{"formula": "InS", "sg": "#187", "xc": "r²SCAN+rVV10", "electron mass (in the ab plane) [m_e]": 0.20, "electron mass (along c) [m_e]": 0.16, "experiment": "InS (orthorhombic, Pnnm): electron mass = 0.4 m_e"}
{"formula": "BaSb₂F₁₂", "sg": "#2", "xc": "r²SCAN+rVV10", "electron mass (at 34° from the normal to the ab plane) [m_e]": 0.78, "electron mass (at 34° from a) [m_e]": 0.81, "electron mass (at 45° from c) [m_e]": 0.84}
{"formula": "ZnSnP₂O₇", "sg": "#2", "xc": "DFT (r2SCAN)", "electron mass (at 26° from [10−1]) [m_e]": 0.48, "electron mass (at 7° from b) [m_e]": 1.3, "electron mass (at 15° from [101]) [m_e]": 2.6}
{"formula": "FrAg(NO₃)₂", "sg": "#12", "xc": "DFT (r2SCAN)", "electron mass (along c) [m_e]": 2.1, "electron mass (along b) [m_e]": 3.8}
{"formula": "HfHSeI", "sg": "#160", "xc": "r²SCAN+rVV10", "electron mass (in the ab plane) [m_e]": 1.5, "electron mass (along c) [m_e]": 0.41}
{"formula": "SrCdCl4", "sg": "I41/a", "xc": "r²SCAN+rVV10", "electron mass (in the ab plane) [m_e]": 0.43, "electron mass (along c) [m_e]": 0.59}
{"formula": "Pd2PuO6", "sg": "P-31m", "xc": "DFT (r2SCAN)", "electron mass (in the ab plane) [m_e]": 8.3, "electron mass (along c) [m_e]": 29}
{"formula": "C₁₃H₉Cl₂N₅OS₂", "sg": "#2", "xc": "r²SCAN+rVV10", "electron mass (at 7° from the normal to the bc plane) [m_e]": 10, "electron mass (at 5° from [011]) [m_e]": 17}
{"formula": "CeOI", "sg": "#129", "xc": "r²SCAN+rVV10", "electron mass (in the ab plane) [m_e]": 1.7}
{"formula": "Na₃TbMo₂O₆", "sg": "#12", "xc": "r²SCAN+U", "electron mass (at 30° from the normal to the bc plane) [m_e]": 0.44, "electron mass (along b) [m_e]": 0.45, "electron mass (at 30° from c) [m_e]": 0.46}
{"formula": "Tl3ThF7", "sg": "Cmcm", "xc": "DFT (r2SCAN)", "electron mass (along c) [m_e]": 0.26, "electron mass (along b) [m_e]": 1.0, "electron mass (along a) [m_e]": 2.1}
{"formula": "PH₄I", "sg": "#129", "xc": "r²SCAN+rVV10", "electron mass (in the ab plane) [m_e]": 0.47, "electron mass (along c) [m_e]": 0.72}